Computed values

rhombohedral NaOsF6 (space group R-3m, rhombohedral) | HSE06 hybrid DFT (remark: doubtful: two programs disagree under PBEsol) | ⟨d_NN⟩ (Na site, 12-fold coordination): 2.849 angstrom